Calculations on tetragonal CaBeGe [P4/nmm] with r²SCAN yield an average volume per atom of 18.6 Å³ per atom.
With HSE, we obtain for orthorhombic GaAl2N3 [Cmc2_1] an average volume per atom of 10.7 Å³ per atom.
With r²SCAN, we obtain for orthorhombic Ag2SrGeS4 [I222] an electron effective mass of 0.28 m_0.
With G0W0 with spin-orbit coupling, we obtain for orthorhombic ordered Cs0.5K0.5AuS [Amm2] a calculated energy gap of 3.27 eV.
Calculations on hexagonal CaHg2 [P6/mmm] with PBEsol with the coupling to phonons yield an electronic specific heat coefficient γ of 5.00 mJ/(mol K²).
Calculations on cubic ScRh3Be [Pm-3m] with r²SCAN yield an average volume per atom of 14.1 Å³ per atom.
Calculations on orthorhombic BaSrPt [Pnma] with r²SCAN yield a lowest of the three principal plasma energies of 1.73 eV, a total solar absorptance of a smooth, flat surface of 45 %, a plasmonic figure of merit −ε′/ε″ at 633 nm of 0.77, a reflectance at 633 nm of 60 % and a T_vis (daylight, 10 nm thick film) of 56 %.
With r²SCAN, we obtain for YNi4B [P6/mmm] a net magnetization of 0.00 μ_B/atom.
Calculations on tetragonal ordered In0.5Ga0.5S [I4/mcm] with r2SCAN+rVV10 yield an enthalpy of formation of -0.65 eV per atom.
With r2SCAN+rVV10, we obtain for monoclinic Pb3(AsO4)2 [P2_1/c] an enthalpy of formation of -1.50 eV per atom. As measured, it has a formation enthalpy of -1780.2 kJ/mol, or -1.4193 eV/atom (298 K).
With vdW-DF3-opt2, we obtain for rhombohedral NaBiTeS [R3m] a mass per unit volume of 5.85 g/cm^3 and a decomposition energy (negative if stable) of 17 meV per atom.
With r2SCAN+rVV10, we obtain for orthorhombic RbPt [Cmcm] (remark: the magnetic order is undecided) a net magnetization of 0.06 μ_B/atom.